First-principles data

When tricarbonyl(trimethylenemethane)ruthenium adsorbed on a full inhibitor layer of (dimethylamino)trimethylsilane (bound by SiMe3(NMe2) → SiMe3(NMe2)*; 0.9 per nm²) on amorphous Al2O3 with 7.2 F per nm² (1.11 nm² cell) is calculated with r2SCAN+rVV10 (remark: one patch of a glass that a learned potential made; the slab has a lower form), the shortest distance from the molecule's O to the surface's Al is 2.53 Å, the height of the precursor's Ru above the undisturbed layer's top heavy atom is -1.4 Å and the net Bader charge of the adsorbed molecule is -0.01 e.